First-principles data

Task: estimate the DFT-HSE06 result for monoclinic K1 S1 Tl1 in P21/m.
Answer: average volume per atom 32 Å3/atom

Task: estimate the r²SCAN+D3(BJ) result for neutral Va(Bi) (site 1 of 2) in tetragonal Ba1 Bi4 Cl2 O6 in I4/mmm (26-atom cell).
Answer: electronic density of states near the Fermi level (within about 0.4 eV) 0.684 states/eV per atom

Q: What does r²SCAN+D3(BJ) give for an isolated sheet of orthorhombic Ca1 S5 Sn2 in Pmmn (2 layers)?
A: The cleavage energy is 0.3 J/m^2.

Q: What does DFT-r2SCAN give for the (100) surface plane of tetragonal Ag1 Cu3 in P4/nmm (4.1 Å film)?
A: The electronic density of states near the Fermi level (within about 0.2 eV) is 0.297 states/eV per atom.